Calculated properties

r²SCAN+rVV10 predicts that Ca4SbBr5 (space group Cmmm) has a V/N of 32.3 Å³/atom. In experiments on Al2O3 (α (sapphire), R-3c), the band gap is 8.8 eV. DFT-r2SCAN predicts that kappa-aluminium oxide has a computed direct band gap of 5.99 eV. r²SCAN, from the optical spectrum predicts that Mn4FeGe (space group C2/m) (wavelength: 633, thickness: 10) has a plasma frequency of the conduction electrons of 2.38 eV. r²SCAN+rVV10 predicts that the (101) face of MgSb4Se7 (space group C2/m) has a surface energy of 0.36 J/m^2. DFT-HSE06 gives NaHgF3 (space group R3c) a computed direct band gap of 3.41 eV. r²SCAN+rVV10 gives the (010) surface of La2In3Bi3 (space group Pmmm) a surface energy of 0.70 J/m^2. DFT-r2SCAN predicts that ZrWO4 (space group I41/amd) has a largest local moment of 1.07 Bohr magnetons, a net magnetization of 0.00 T and a ferromagnetic stabilization energy relative to the lowest competing magnetic order of -4 meV per magnetic atom. r²SCAN+rVV10 predicts that Na2BaO2 (space group P-3m1) has a theoretical density of 4.30 g/cc and a cohesive energy per atom of 3.99 eV atom⁻¹.